{"compound": "wurtzite Al0.83Sc0.17N with Lu on 2.08% of the cation sites", "system": "stress-free, one quasi-random Al39Sc8LuN48 cell, uniform polarization reversal through the layered hexagonal structure", "method": "GGA-PBEsol", "remark": "the same calculation in r2SCAN+rVV10 missed its lab check; real films switch at far lower fields", "intrinsic coercive field from the path's steepest slope (forward) [MV/cm]": 16.8, "intrinsic coercive field from the path's steepest slope (backward) [MV/cm]": 17.0}
{"compound": "polar orthorhombic (Pca21) HfO2 with Gd on 3.12% of the cation sites and Nb on 3.12% of the cation sites", "system": "zero stress, single Hf30GdNbO64 SQS, homogeneous polarization switching via the tetragonal phase", "method": "GGA-PBEsol", "remark": "the same calculation in r2SCAN+rVV10 missed its lab check; real films switch at far lower fields", "intrinsic coercive field from the path's steepest slope (forward) [MV/cm]": 16.3, "intrinsic coercive field from the path's steepest slope (backward) [MV/cm]": 16.2}
{"compound": "Al-doped polar orthorhombic ZrO2 (Pca2₁) with Al on 12.5% of cation sites and charge-compensating vacancies on 3.12% of O sites", "system": "no applied stress, one quasirandom Zr28Al4O62 supercell, single-domain homogeneous reversal, Pbcm-mediated, O crossing from one side of the cation planes to the other", "method": "r²SCAN+rVV10", "remark": "this method missed its lab check; the polar phase is strongly distorted; real films switch at far lower fields", "intrinsic coercive field from the path's steepest slope (forward) [MV/cm]": 18.7, "intrinsic coercive field from the path's steepest slope (backward) [MV/cm]": 14.1}
{"compound": "polar orthorhombic (Pca21) ZrO2 with Ce on 6.25% of the cation sites", "system": "zero stress, single Zr30Ce2O64 SQS, homogeneous polarization switching via the tetragonal phase", "method": "GGA-PBEsol", "remark": "the same calculation in r2SCAN+rVV10 missed its lab check; real films switch at far lower fields", "intrinsic coercive field from the path's steepest slope (forward) [MV/cm]": 8.6, "intrinsic coercive field from the path's steepest slope (backward) [MV/cm]": 8.4}
{"compound": "wurtzite Al0.67Sc0.33N with Mg on 4.17% of the cation sites and O on 4.17% of the anion sites", "system": "zero pressure, single Al30Sc16Mg2N46O2 SQS realization, uniform (no nucleation or domain walls) switching through the layered hexagonal structure", "method": "GGA-PBEsol", "remark": "the same calculation in r2SCAN+rVV10 missed its lab check; real films switch at far lower fields", "intrinsic coercive field from the path's steepest slope (forward) [MV/cm]": 7.0, "intrinsic coercive field from the path's steepest slope (backward) [MV/cm]": 7.1}
{"compound": "polar orthorhombic (Pca21) ZrO2 with Y on 6.25% of the cation sites and Nb on 6.25% of the cation sites", "system": "ε = -2% (biaxial), (001) film, Zr28Y2Nb2O64 SQS supercell, uniform P reversal along the tetragonal-mediated path", "method": "r²SCAN", "remark": "the same calculation in r2SCAN+rVV10 missed its lab check; real films switch at far lower fields", "intrinsic coercive field from the path's steepest slope (forward) [MV/cm]": 9.5, "intrinsic coercive field from the path's steepest slope (backward) [MV/cm]": 9.4}
{"compound": "polar orthorhombic (Pca21) Hf0.5Zr0.5O2 with Gd on 6.25% of the cation sites and Ta on 6.25% of the cation sites", "system": "fully relaxed at zero stress, one Hf14Zr14Gd2Ta2O64 special quasirandom structure, uniform switching path that exchanges the polar and spacer layers", "method": "r²SCAN+rVV10", "remark": "this method missed its lab check; another path to the same state is lower; real films switch at far lower fields", "intrinsic coercive field from the path's steepest slope (forward) [MV/cm]": 13.5, "intrinsic coercive field from the path's steepest slope (backward) [MV/cm]": 14.2}
{"compound": "polar orthorhombic (Pca21) HfO2 with Ca on 6.25% of the cation sites and Mo on 6.25% of the cation sites", "system": "stress-free, one quasi-random Hf28Ca2Mo2O64 cell, uniform polarization reversal with oxygen crossing the cation planes, through Pbcm", "method": "GGA-PBEsol", "remark": "the same calculation in r2SCAN+rVV10 missed its lab check; real films switch at far lower fields", "intrinsic coercive field from the path's steepest slope (forward) [MV/cm]": 18.6, "intrinsic coercive field from the path's steepest slope (backward) [MV/cm]": 17.7}
{"compound": "polar orthorhombic (Pca21) HfO2 with Ti on 12.5% of the cation sites", "system": "stress-free, one quasi-random Hf28Ti4O64 cell, uniform polarization reversal with oxygen crossing the cation planes, through Pbcm", "method": "GGA-PBEsol", "remark": "the same calculation in r2SCAN+rVV10 missed its lab check; real films switch at far lower fields", "intrinsic coercive field from the path's steepest slope (forward) [MV/cm]": 15.9, "intrinsic coercive field from the path's steepest slope (backward) [MV/cm]": 15.7}
{"compound": "polar orthorhombic (Pca21) HfO2 with Lu on 3.12% of the cation sites and Ta on 3.12% of the cation sites", "system": "zero stress, single Hf30LuTaO64 SQS, homogeneous polarization switching via the tetragonal phase", "method": "DFT-LDA", "remark": "the same calculation in r2SCAN+rVV10 missed its lab check; real films switch at far lower fields", "intrinsic coercive field from the path's steepest slope (forward) [MV/cm]": 18.6, "intrinsic coercive field from the path's steepest slope (backward) [MV/cm]": 18.7}
{"compound": "wurtzite GaN with Sc on 33.3% of the cation sites, with the dopants confined to every second basal plane", "system": "stress-free, Ga32Sc16N48 cell, uniform polarization reversal through the layered hexagonal structure", "method": "r²SCAN+rVV10", "remark": "this method missed its lab check; real films switch at far lower fields", "intrinsic coercive field from the path's steepest slope (forward) [MV/cm]": 23.8, "intrinsic coercive field from the path's steepest slope (backward) [MV/cm]": 23.8}
{"compound": "polar orthorhombic (Pca21) ZrO2 with Te on 3.12% of the cation sites", "system": "stress-free, one quasi-random Zr31TeO64 cell, uniform polarization reversal with oxygen crossing the cation planes, through Pbcm", "method": "r²SCAN", "remark": "the same calculation in r2SCAN+rVV10 missed its lab check; real films switch at far lower fields", "intrinsic coercive field from the path's steepest slope (forward) [MV/cm]": 15.2, "intrinsic coercive field from the path's steepest slope (backward) [MV/cm]": 16.2}
{"compound": "Y-doped polar orthorhombic HfO2 (Pca2₁) with Y on 6.25% of cation sites and charge-compensating vacancies on 1.56% of O sites", "system": "fully relaxed at zero stress, one Hf30Y2O63 special quasirandom structure, uniform switching path that exchanges the polar and spacer layers", "method": "r²SCAN", "remark": "the same calculation in r2SCAN+rVV10 missed its lab check; another path to the same state is lower; real films switch at far lower fields", "intrinsic coercive field from the path's steepest slope (forward) [MV/cm]": 13.8, "intrinsic coercive field from the path's steepest slope (backward) [MV/cm]": 11.7}
{"compound": "layer-ordered wurtzite AlN with B on 25% of cation sites, filling one basal plane after the next adjacent one", "system": "no applied stress, Al36B12N48 supercell, polarization reversed uniformly by way of the layered hexagonal phase", "method": "r²SCAN+rVV10", "remark": "this method missed its lab check; real films switch at far lower fields", "intrinsic coercive field from the path's steepest slope (forward) [MV/cm]": 57.4, "intrinsic coercive field from the path's steepest slope (backward) [MV/cm]": 57.3}
{"compound": "polar orthorhombic (Pca2_1) HfO2, Gd on 6.25% of cation sites, Ce on 3.12% of cation sites, compensating O vacancies on 1.56% of O sites", "system": "no applied stress, one quasirandom Hf29Gd2CeO63 supercell, single-domain homogeneous reversal, Pbcm-mediated, O crossing from one side of the cation planes to the other", "method": "r²SCAN+rVV10", "remark": "this method missed its lab check; real films switch at far lower fields", "intrinsic coercive field from the path's steepest slope (forward) [MV/cm]": 16.2, "intrinsic coercive field from the path's steepest slope (backward) [MV/cm]": 20.2}
{"compound": "Sr-doped polar orthorhombic HfO2 (Pca2₁) with Sr on 6.25% of cation sites, compensating vacancies on 3.12% of O sites, and the dopants filling adjacent cation planes normal to b in turn", "system": "tetragonal-phase-mediated homogeneous ferroelectric switching, Hf30Sr2O62 supercell, zero external stress", "method": "r²SCAN+rVV10", "remark": "this method missed its lab check; the tetragonal structure is no minimum here, so the path may pass by others; real films switch at far lower fields", "intrinsic coercive field from the path's steepest slope (forward) [MV/cm]": 18.4, "intrinsic coercive field from the path's steepest slope (backward) [MV/cm]": 10.9}
{"compound": "Ba-doped polar orthorhombic ZrO2 (Pca2₁) with Ba on 3.12% of cation sites and charge-compensating vacancies on 1.56% of O sites", "system": "(001) film, +3% biaxial strain, Zr31BaO63 SQS cell, homogeneous polarization switching via Pbcm with O crossing the cation planes", "method": "r²SCAN+rVV10", "remark": "this method missed its lab check; real films switch at far lower fields", "intrinsic coercive field from the path's steepest slope (forward) [MV/cm]": 13.8, "intrinsic coercive field from the path's steepest slope (backward) [MV/cm]": 13.8}
{"compound": "polar orthorhombic (Pca2_1) Hf0.5Zr0.5O2, Y on 6.25% of cation sites, Ce on 3.12% of cation sites, compensating O vacancies on 1.56% of O sites", "system": "no applied stress, one quasirandom Zr15Hf14Y2CeO63 supercell, single-domain homogeneous reversal, Pbcm-mediated, O crossing from one side of the cation planes to the other", "method": "r²SCAN", "remark": "the same calculation in r2SCAN+rVV10 missed its lab check; real films switch at far lower fields", "intrinsic coercive field from the path's steepest slope (forward) [MV/cm]": 16.6, "intrinsic coercive field from the path's steepest slope (backward) [MV/cm]": 20.6}
{"compound": "polar orthorhombic (Pca2_1) HfO2, Al on 6.25% of cation sites, Sc on 6.25% of cation sites, compensating O vacancies on 3.12% of O sites", "system": "fully relaxed at zero stress, one Hf28Al2Sc2O62 special quasirandom structure, uniform switching path that exchanges the polar and spacer layers", "method": "GGA-PBEsol", "remark": "the same calculation in r2SCAN+rVV10 missed its lab check; real films switch at far lower fields", "intrinsic coercive field from the path's steepest slope (forward) [MV/cm]": 10.9, "intrinsic coercive field from the path's steepest slope (backward) [MV/cm]": 5.9}
{"compound": "Mn-doped polar orthorhombic HfO2 (Pca2₁) with Mn on 6.25% of cation sites and charge-compensating vacancies on 3.12% of O sites", "system": "zero stress, single Hf30Mn2O62 SQS, homogeneous polarization switching via the tetragonal phase", "method": "DFT-LDA", "remark": "the same calculation in r2SCAN+rVV10 missed its lab check; real films switch at far lower fields", "intrinsic coercive field from the path's steepest slope (forward) [MV/cm]": 13.3, "intrinsic coercive field from the path's steepest slope (backward) [MV/cm]": 9.6}
{"compound": "polar orthorhombic (Pca21) ZrO2 with Y on 12.5% of the cation sites and Ta on 12.5% of the cation sites", "system": "zero stress, single Zr24Y4Ta4O64 SQS, homogeneous polarization switching via the tetragonal phase", "method": "DFT-LDA", "remark": "the same calculation in r2SCAN+rVV10 missed its lab check; real films switch at far lower fields", "intrinsic coercive field from the path's steepest slope (forward) [MV/cm]": 8.7, "intrinsic coercive field from the path's steepest slope (backward) [MV/cm]": 9.3}
{"compound": "polar orthorhombic (Pca21) ZrO2 with Ti on 6.25% of the cation sites", "system": "ε = -3% (biaxial), (111) film, Zr30Ti2O64 SQS supercell, uniform P reversal along the tetragonal-mediated path", "method": "GGA-PBEsol", "remark": "the same calculation in r2SCAN+rVV10 missed its lab check; real films switch at far lower fields", "intrinsic coercive field from the path's steepest slope (forward) [MV/cm]": 6.9, "intrinsic coercive field from the path's steepest slope (backward) [MV/cm]": 10.6}
{"compound": "AlN (wurtzite), Ga content 83.3% of cation sites", "system": "zero pressure, single Ga40Al8N48 SQS realization, uniform (no nucleation or domain walls) switching through the layered hexagonal structure", "method": "GGA-PBEsol", "remark": "the same calculation in r2SCAN+rVV10 missed its lab check; real films switch at far lower fields", "intrinsic coercive field from the path's steepest slope (forward) [MV/cm]": 40.2, "intrinsic coercive field from the path's steepest slope (backward) [MV/cm]": 40.2}
{"compound": "Mg-doped polar orthorhombic Hf0.5Zr0.5O2 (Pca2₁) with Mg on 3.12% of cation sites and charge-compensating vacancies on 1.56% of O sites", "system": "ε = 0% (biaxial), (111) film, Zr16Hf15MgO63 SQS supercell, uniform P reversal along the tetragonal-mediated path", "method": "DFT-LDA", "remark": "the same calculation in r2SCAN+rVV10 missed its lab check; real films switch at far lower fields", "intrinsic coercive field from the path's steepest slope (forward) [MV/cm]": 10.8, "intrinsic coercive field from the path's steepest slope (backward) [MV/cm]": 10.1}